pyrite-type RuS₂ | PET-MAD-S 1.6 (machine-learned potential) | bulk elastic modulus: 166 GPa